DFT results

a bilayer of WSiGeN4 (N-Ge-N-W-N-Si-N from the bottom) on WSi2N4 in AbBcBbA CbBaBbC stacking (sites lettered from the bottom, anions in capitals, strained to a common lattice) was studied in rev-vdW-DF2 (remark: not checked against measurements), where its energy relative to AbBcBbA BaAcAaB stacking equals 35.41 meV per unit cell, its interlayer spacing between the facing atomic planes equals 3.057 Å, its electrostatic potential step (vacuum above minus below) equals 526.1 mV, its interlayer shear mode of rigid layers equals 8.3 cm-1 and its interlayer breathing mode of rigid layers equals 24.4 cm-1.
a bilayer of MoSiGeN4 (N-Si-N-Mo-N-Ge-N from the bottom) in AbBcBbA CbBaBbC stacking (stacking sequence read from the bottom up, capital letters denote anions) was studied in r²SCAN+rVV10 (remark: not checked against measurements), where its energy relative to AbBcBbA BaAcAaB stacking equals 43.55 meV per unit cell, its electrostatic potential step (vacuum above minus below) equals -1035.9 mV and its electron transfer from the lower layer to the upper equals -0.55 ×10¹² cm⁻².